{"formula": "single sulfur vacancy in a freestanding 2H-MoS2 monolayer at a biaxial tensile strain of 4%", "xc": "r2SCAN+rVV10+SOC", "remark": "such values missed their lab check", "(0/+) CTL above the VBM [eV]": -0.58, "(0/+) CTL below the CBM [eV]": 1.45, "CTL (+1/0) w.r.t. vacuum [eV]": -6.47, "(−/0) CTL above the VBM [eV]": 0.88, "(−/0) CTL below the CBM [eV]": 0.00, "CTL (0/-1) w.r.t. vacuum [eV]": -5.02}
{"formula": "the reaction Mo(C6H6)* → Mo* + C6H6* on Si-terminated hexagonal MoSi2(10-11)", "xc": "RPBE//rev-vdW-DF2", "remark": "this method puts whole depositions too far uphill", "surface reaction energy ΔE, each adsorbate in its own cell [eV]": 1.64}
{"formula": "amorphous In-Ga-Zn oxide (In:Ga:Zn = 2:1:3)", "case": "Zn atom (neighbours O at 1.87, 1.88 and 1.96 Å; nearest metal Ga at 2.96 Å; 2.08 Å from the defect) at an O vacancy (charge +1; the missing O was bonded to 2 In and 2 Zn; nearest metals In at 1.9 Å, Zn at 2.1 Å, In at 2.4 Å, Zn at 2.5 Å and Zn at 3.5 Å)", "xc": "DFT-r2SCAN", "remark": "not checked against measurements; a learned potential made the glass; the isotropic part lacks core polarization; this form is never the stable one in HSE06", "isotropic HFCC of ⁶⁷Zn [MHz]": 26.6, "⁶⁷Zn hyperfine principal value (smallest in magnitude) [MHz]": 18.9, "⁶⁷Zn hyperfine principal value (intermediate in magnitude) [MHz]": 24.8, "largest-magnitude principal value of the ⁶⁷Zn hyperfine tensor [MHz]": 36.0}
{"formula": "gas-phase dissociative ionization e⁻ + SnMe(OH)3 → Sn(OH)3⁺ + CH3 + 2 e⁻", "xc": "r2SCAN-D4//ωB97X-D3(BJ)", "remark": "not checked against measurements", "thermodynamic energy threshold E_thr at 0 K [eV]": 10.75}
{"formula": "symmetric (310)[001] tilt GB (Σ = 5) in L1_2-phase Al3Sc decorated with C interstitials", "case": "0.95 solute atoms per nm²", "xc": "DFT-r2SCAN", "remark": "not checked against measurements", "segregation energy from the same sort of site in bulk Al3Sc (negative if bound) at the most stable site [eV]": -0.86}
{"formula": "monoclinic hafnium dioxide", "sg": "P2_1/c", "case": "complex of substitutional C on the O site and substitutional Ba on the Hf site (C_O–Ba_Hf), charge +2, at a 3-fold site of O, C1 symmetry, local vibrational mode: the 3rd highest of 3", "xc": "PBEsol at r2SCAN's lattice", "remark": "its lab check passed, but had no case like this; the structure may be metastable in r2SCAN; may lie within the host's longitudinal optical band", "harmonic wavenumber [cm⁻¹]": 827}
{"formula": "Cl substituting for W at the coincidence interface of tetragonal WSi2(110) with Si-terminated 3C-SiC(111)", "case": "substituting on the most compressed W site, one solute atom per 0.71 nm², matched at 4:9 surface cells, rotated by 0.2°, SiC strained by -1.7% and -2.5%", "xc": "DFT-r2SCAN", "remark": "not checked against measurements; an idealized interface, with no sites tried inside the SiC", "segregation energy relative to a substitutional site in bulk WSi2 (negative = favorable segregation) [eV]": -2.62}
{"formula": "polar orthorhombic (Pca21) Hf0.5Zr0.5O2", "case": "(111) film at 0% biaxial strain, one quasi-random Hf16Zr16O64 cell", "xc": "DFT-r2SCAN", "remark": "not checked against measurements", "lattice constant a [Å]": 5.265, "b-axis lattice constant [Å]": 5.052, "unit-cell parameter c [Å]": 5.078}
{"formula": "Ta⁺ + S⁻ ion-pair channel in gas-phase electron–TaS collisions", "xc": "r2SCAN-D4//ωB97X-D3(BJ)", "remark": "not checked against measurements; a ground state's spin is unsure; an atom's spin-orbit lowering may be too small", "thermodynamic energy threshold E_thr at 0 K [eV]": 10.68}
{"formula": "interstitial Sb solute atom in hydrogen-containing amorphous silicon nitride (SiN:H, 20% H)", "case": "charge +1, mean over cells' lowest sites", "xc": "DFT-r2SCAN", "remark": "this method missed its lab check; the glass is a bond-switching model; the guest binds to a flaw of the glass in some cells", "distance from Sb to its nearest neighbor [Å]": 1.71}
{"formula": "CaF2", "sg": "Fm-3m", "case": "interstitial H next to interstitial H, in its lowest form at each charge", "xc": "DFT-HSE06", "remark": "not checked against measurements", "algebraically smallest eigenvalue of Pij, the elastic dipole tensor, in the 0 charge state (positive if the crystal expands) [eV]": 2.1, "median of the three elastic dipole tensor eigenvalues for the defect with charge 0 (positive when the crystal tends to expand) [eV]": 3.0, "largest eigenvalue of the defect force-dipole tensor at charge 0 (positive when the defect expands the lattice) [eV]": 3.0}
{"formula": "low-density amorphous InGaZnO4 (5.53 g/cm³)", "case": "Ga atom (neighbours O at 1.79, 1.85, 1.85 and 1.91 Å; nearest metal Ga at 3.13 Å; 4.39 Å from the defect) at an O vacancy (charge +1; the missing O was bonded to 1 In and 2 Ga; nearest metals Ga at 1.7 Å, In at 1.8 Å, Ga at 2.5 Å, Zn at 3.4 Å and In at 3.4 Å)", "xc": "LAK on r2SCAN geometries", "remark": "a learned potential made the glass; this form is never the stable one in HSE06", "s-channel spin population in the atom's projector augmented-wave sphere [electrons]": 0.003, "p spin population ρp inside the atom's PAW sphere [electrons]": 0.003, "d-orbital spin population in the atom's PAW sphere [electrons]": 0.002}
{"formula": "the aqueous oxidation of the Ge-Ge bond of Ge(OH)3-GeH3 (a cluster model of germanium) by H2O2", "case": "3 further explicit waters, etchant at 1 mol/L, multistep oxidation", "xc": "ωB97M-V/SMD//B3LYP-D4", "remark": "this method missed its lab check; the change with temperature is unreliable; ωB97M-V's barriers for Ge and SiGe are far above those from measured etch rates", "free energy of activation ΔG_act (80 °C, max. rise from reactants or any prior minimum) [kJ/mol]": 136.9, "log10 of the Eyring rate constant per bond (s⁻¹) at 80 °C and 1 M etchant": -7.4}
{"formula": "free-standing (100) slab of polar orthorhombic (Pca21) ZrO2 with 6 cation layers", "case": "polar axis c, bare", "xc": "PBEsol on r2SCAN+rVV10 geometries", "remark": "not checked against measurements", "γ_surf (mean of both faces) [J m⁻²]": 1.5, "energy with respect to the bulk monoclinic (P21/c) phase [meV per cation]": 442.3, "energy of the parent bulk crystal relative to the bulk monoclinic (P21/c) phase [meV per cation]": 52.3, "absolute difference in E_vac between the top and bottom surfaces [eV]": 0.00}
{"formula": "CoSi", "sg": "P213", "case": "free-standing 0.66 nm thick (100) film, 12 atomic layers, both faces Co/Si-terminated and cut 1.32 Å above the next Co/Si layer", "xc": "RPBE on rescaled r2SCAN geometries", "remark": "functionals differ widely on its moments", "maximum atomic magnetic moment [μB]": 0.80, "lowest signed atom-resolved magnetic moment (positive along the largest moment) [μB]": -0.01, "summed site magnetic moments Σm_i per 12-atom cell [μB]": 2.48}
{"formula": "an extra Al atom in borophosphosilicate glass with three B and two P to 14 Si", "case": "charge +1, mean over cells", "xc": "PBEsol on r2SCAN geometries", "remark": "not checked against measurements; the glass is a bond-switching model", "migration barrier over 10 Å from the lowest-energy site [eV]": 4.32}
{"formula": "V_O with added F near the a-Al2O3/a-In3GaZn2O8 interface", "case": "2.2 Å into the amorphous Al2O3 from interface 1", "xc": "HISS", "remark": "one site in one model; a nearby site is lower; a lower state of another sort isn't counted; a lower structure may be missing; not checked against measurements", "binding energy of F relative to a free F atom (positive if bound), Fermi level at the VBM of amorphous In3GaZn2O8 [eV]": 2.99, "binding energy of F relative to a free F atom (positive if bound), Fermi level at midgap of amorphous In3GaZn2O8 [eV]": 4.59, "binding energy of F relative to a free F atom (positive if bound), Fermi level at the CBM of amorphous In3GaZn2O8 [eV]": 6.18}
{"formula": "bare Mo(110) surface", "case": "ordered monolayer of the phosphonic acid C11H23O3P (R-PO(OH)2 → RPO3H* + ½ H2, R = undec-10-enyl), 3.58 molecules per nm², 1 per cell", "xc": "rev-vdW-DF2", "count of tail torsion angles in the gauche state [per cell]": 0, "avg. no. of bonds to substrate [per molecule]": 3, "mean molecule–substrate oxygen–molybdenum bond distance [Å]": 2.25}
{"formula": "isolated system of one neutral silver atom and one neutral tungsten atom", "case": "lowest electronic state found", "xc": "scalar-relativistic r2SCAN", "splitting between the two lowest-energy electron configurations found (R = 0.9 Å) [eV]": 0.13, "splitting between the two lowest-energy electron configurations found (R = 1 Å) [eV]": 0.13, "splitting between the two lowest-energy electron configurations found (R = 1.1 Å) [eV]": 0.11, "splitting between the two lowest-energy electron configurations found (R = 1.2 Å) [eV]": 0.02, "splitting between the two lowest-energy electron configurations found (R = 1.3 Å) [eV]": 0.01, "splitting between the two lowest-energy electron configurations found (R = 1.4 Å) [eV]": 0.08}
{"formula": "gas-phase dissociation i-C3F7I⁺ → CF3CICF3⁺ + F", "case": "parent molecule: heptafluoro-2-iodopropane", "xc": "ωB97M-V//ωB97X-D3(BJ)", "remark": "not checked against measurements", "dissociation energy at 0 K [eV]": 3.55}
{"formula": "isolated system of one neutral nitrogen atom and one neutral tantalum atom", "case": "lowest electronic state found, head-on collision, by centre-of-mass energy", "xc": "scalar-relativistic r2SCAN", "remark": "not checked against measurements", "closest-approach distance at 300 eV [Å]": 0.657, "closest-approach distance at 1000 eV [Å]": 0.4572, "closest-approach distance at 3000 eV [Å]": 0.308}
{"formula": "amorphous InGaZnO_x (In/Ga/Zn molar ratio 1/1/2)", "case": "In atom (neighbours O at 2.10, 2.13, 2.15, 2.16 and 2.18 Å; nearest metal Ga at 2.99 Å; 3.16 Å from the defect) at interstitial H (charge 0; as H on metal; nearest metals Zn at 1.7 Å, Zn at 1.7 Å, Ga at 2.7 Å, Zn at 3.1 Å and In at 3.2 Å)", "xc": "DFT-r2SCAN", "remark": "a learned potential made the glass; the structure isn't a minimum in HSE06; this method's Ga and In couplings were 30 to 70% too small in two measured radicals; the isotropic part lacks core polarization; this form is never the stable one in HSE06", "isotropic part of the ¹¹⁵In hyperfine tensor [MHz]": -50.5, "principal value of A(¹¹⁵In) with the smallest magnitude [MHz]": -49.7, "¹¹⁵In hyperfine coupling tensor principal component (intermediate in magnitude) [MHz]": -50.5, "largest-magnitude principal value of the ¹¹⁵In hyperfine tensor [MHz]": -51.5}
{"formula": "gaseous SnCl2(thf)⁺", "case": "doublet, cation of: dichloro(tetrahydrofuran)tin", "xc": "ωB97X-D3(BJ)", "zero point energy (ZPE) [eV]": 3.325}
{"formula": "amorphous gallium zinc oxide with an atomic Ga:Zn ratio of 1:1", "case": "O atom (bonded to 2 Ga and 1 Zn; 3.52 Å from the defect) at an O vacancy (charge 0; the missing O was bonded to 2 Ga and 1 Zn; nearest metals Ga at 1.4 Å, Zn at 1.8 Å, Ga at 2.1 Å, Ga at 3.3 Å and Zn at 3.3 Å)", "xc": "DFT-r2SCAN", "remark": "such values missed their lab check; a learned potential made the glass", "¹⁷O quadrupolar coupling constant C_Q [MHz]": 5.02, "electric field gradient asymmetry parameter": 0.70}